With r2SCAN+U, we obtain for tetragonal FeK2O7P2 (P-42_1m, tetragonal) a dω_max/dP of 5.0 cm-1/GPa, a mode Grüneisen parameter γ of the highest optical phonon of 0.20, a lowest Grüneisen parameter among modes from 50 cm-1 upward of -0.4 and a B_0 of 48 GPa. Calculations on orthorhombic BaCaCdSb2 (Cmc2_1, orthorhombic) (for T = 600 K) with r2SCAN+rVV10 yield a frequency at which the normalised accumulated lattice thermal conductivity reaches 50% of 35 cm⁻¹ and a frequency at which the normalised accumulated lattice thermal conductivity reaches 90% of 97 cm⁻¹.